First-principles data

r2SCAN+rVV10 predicts that Ba2AcCuSe4 [Cmc21] has a net moment of 0.00 μB/atom.